Fe2InB2 (space group Cmmm), using the Fe2AlB2 cell parameters | hybrid DFT (HSE06) | density of states within about 0.2 eV of the Fermi level 0.150 states/eV per atom | spin polarisation near the Fermi level -21.24 % | largest spin moment on one atom 1.777 μB
CaTiNbIr2 (space group I-4m2) | DFT (PBEsol) | density of states within about 0.2 eV of the Fermi level 0.609 states/eV per atom | shear modulus (Hill average) 47.37 GPa | Young's modulus (Hill average) 128.7 GPa | elastic constant C11 203.1 GPa | elastic constant C12 124.8 GPa | elastic constant C13 119.8 GPa